Simulation summary

crystal & space group & system & method & remark & result & measured \\
\hline
IrBe2Al & Fm-3m & - & r2SCAN+rVV10 & - & net magnetic moment μ 0.00 μ_B/atom & - \\
CsPd6Ir3Te18 & P-31m & - & r2SCAN+rVV10 & - & net magnetic moment μ 0.00 μ_B/atom & - \\
Zn2GaO3F & P4_1 & - & r2SCAN & - & shear elastic modulus 56 GPa; tensile modulus 150 GPa & - \\
La3InC24 & P-6m2 & - & r2SCAN+rVV10 & the magnetic order is undecided & net magnetic moment μ 0.01 μ_B/atom & - \\
CuBe2GaSe4 & I-42m & - & r2SCAN & - & crystal density 5.00 g/cm3; decomposition energy (negative if stable) 26 meV per atom; atomisation energy per atom 3.79 eV atom⁻¹ & - \\
CdS (cadmium sulphide) & P4/nmm & - & r2SCAN+rVV10 & - & E_f -0.60 eV atom⁻¹ & CdS (greenockite, P63mc): formation enthalpy = -161.9 kJ/mol (298.15 K) \\
VO2F·H2O & P1 & - & r2SCAN+rVV10 & - & E_f -1.99 eV atom⁻¹ & - \\
Ca5Al2 & Ibam & (021) face & r2SCAN & - & surface energy 0.61 J m-2 & - \\
RbZr2NiIr3PdAl2As2 & P3m1 & - & r2SCAN & - & crystal density 9.03 g/cm3; atomisation energy per atom 5.46 eV atom⁻¹; density of states at the Fermi level 0.281 per eV per atom & - \\
LiBiO2(OH)2 & C2/c & - & r2SCAN+D4 & - & volume 10.5 Å^3/atom & - \\
MgHf2ON2 & P4/nmm & - & r2SCAN & - & theoretical electronic band gap 0.00 eV & - \\
Li6MgTe4 & P42/nmc & - & r2SCAN & - & crystal density 3.42 g/cm3; decomposition energy (negative if stable) 16 meV per atom; atomisation energy per atom 3.00 eV atom⁻¹ & - \\
Zn15SnGe8Si8As32 & P-4 & - & r2SCANh & - & E_f -0.23 eV atom⁻¹ & - \\
CuCrO4 (copper(II) chromate) & P2_1/m & (120) face & r2SCAN+U+rVV10 & - & surface energy 0.60 J m-2 & - \\
Sc2Hf3Ge4 & Pnma & - & r2SCAN & - & average energy of a set of vacancies 2.03 eV & - \\
Ca3SbN & Pm-3m & (100) surface & r2SCAN+rVV10 & may be polar & surface energy 1.16 J m-2 & - \\
CoAl3 & Cmcm & no spin & r2SCAN & - & crystal density 4.29 g/cm3; atomisation energy per atom 4.20 eV atom⁻¹; density of states at the Fermi level 0.298 per eV per atom & - \\
Mg10Ni3O16 & Pmmn & - & HSE06 & - & theoretical smallest valence-to-conduction band separation at the same k-point 2.82 eV; crystal density 3.96 g/cm3; decomposition energy (negative if stable) 51 meV per atom & - \\
LiMgCuAl & F-43m & (331) face & r2SCAN & - & surface energy 1.07 J m-2 & - \\
BeSi2B2 & P63mc & - & r2SCAN & - & incompressibility 156 GPa & - \\
LaBe3CoAlO7 & P31c & - & r2SCAN+U & - & maximum local magnetic moment 2.62 μB; μ0M 0.00 T; lowest energy among non-FM spin configurations, referenced to FM -1 meV per magnetic atom & - \\
Na3VO4 (sodium orthovanadate) & Pnma & - & r2SCAN & - & EST (electron) 1.05 eV; depth of the electron polaron state below the conduction band minimum 2.25 eV; self-trapping energy EST of an electron polaron on a metal or metalloid atom 1.05 eV & - \\
K16Hg5Te8 & P4/mmm & (103) face & r2SCAN+rVV10 & - & surface energy 0.31 J m-2 & - \\
In2Se5 & C2 & - & rev-vdW-DF2 & - & volume 28.4 Å^3/atom & - \\